Q: What does HSE give for orthorhombic C₁₁H₁₀Cl₂N₂O₉ in P2₁2₁2?
A: The calculated bandgap energy is 4.5 eV.

Task: estimate the HSE result for monoclinic RbGeH₃ in P2₁/m.
Answer: calculated bandgap energy 3.2 eV

Q: What does r²SCAN give for trigonal Al₂AmSi₂O₈ in P3̄c1?
A: The calculated bandgap energy is 0.4 eV.

Q: What does r²SCAN+rVV10 give for rhombohedral Y₂SbTe in R3m?
A: The calculated bandgap energy is 0.0 eV.

Q: What does r²SCAN give for orthorhombic PdSnSe₂ in Pmn2₁?
A: The calculated bandgap energy is 0.0 eV.

Task: estimate the HSE result for orthorhombic LiMgIrO₄ in Imma.
Answer: calculated bandgap energy 1.9 eV

Q: What does HSE give for orthorhombic Cs₂LiAgSe₂ in Ibam?
A: The calculated bandgap energy is 2.5 eV.

Task: estimate the HSE result for trigonal SrCeInBr₆ in P3̄1c.
Answer: calculated bandgap energy 3.9 eV

Task: estimate the HSE result for trigonal AgBiTeO₆ in P3̄1c.
Answer: calculated bandgap energy 0.6 eV

Task: estimate the r²SCAN+rVV10 result for orthorhombic BaSmAgS₃ in Cmcm (remark: 4f levels left out).
Answer: calculated bandgap energy 1.9 eV

Task: estimate the HSE result for Zr4GeTe5 in C2/m.
Answer: calculated bandgap energy 0.0 eV

Q: What does HSE give for LiGeVTe3 in P21/m?
A: The calculated bandgap energy is 0.5 eV.

Task: estimate the HSE result for monoclinic TlCu₂SeS₂ in Cc.
Answer: calculated bandgap energy 0.0 eV

Q: What does r²SCAN give for tetragonal Zr₂Pt₂Au in P4/mbm?
A: The calculated bandgap energy is 0.0 eV.

Task: estimate the HSE result for Cs3RbV2O7 in C2/m.
Answer: calculated bandgap energy 5.1 eV

Task: estimate the r²SCAN result for monoclinic La₃Pd₂In₃ in C2/m.
Answer: calculated bandgap energy 0.0 eV